Computed values

triclinic GaSe2 in P-1 by r²SCAN+rVV10 -> bulk modulus 22 GPa
monoclinic Ag2PbIrCl8 in P2/m by r²SCAN+rVV10 -> shortest Ir–Cl distance 2.32 Å, shortest Ag–Cl distance 2.62 Å, shortest Pb–Cl distance 2.87 Å
trigonal NaCe2Br6 in P-31m by r²SCAN+U shifted to the HSE06 gap -> calculated blueshift of the absorption onset from the bandgap 0.12 eV, E_onset (direct absorption, α = 10/μm) 0.81 eV, direct absorption coefficient at 589 nm 2.2 per μm, limiting efficiency of a 0.5-micrometre-thick solar cell based on the direct absorption spectrum 14.5 %
orthorhombic Ca2AuGa3 in Pmm2 by DFT-r2SCAN -> volume per atom 21.9 Å³ per atom
monoclinic Ba2PdSb2 in C2/m by r²SCAN+rVV10 -> Sb 5p electron count per atom (filled states) 4.3, occupied Sb 5p band center relative to the Fermi level -1.74 eV
rhombohedral ScHf2Ru4Al in R-3m by DFT-r2SCAN -> ΔE_f -0.77 eV atom⁻¹
rhombohedral Bi2MgS4 in R-3m by r²SCAN+rVV10 -> shear elastic modulus 23.4 GPa, Young's modulus (Y) 58.8 GPa, Poisson ratio 0.25, density 5.69 g/cc, bulk modulus under hydrostatic loading 35.8 GPa, Ranganathan–Ostoja-Starzewski anisotropy index 1.1
tetragonal CaRhIrAs2 in I-4m2 by DFT-r2SCAN -> As 4p electron count per atom (filled states) 3.7, occupied As 4p band center relative to the Fermi level -4.88 eV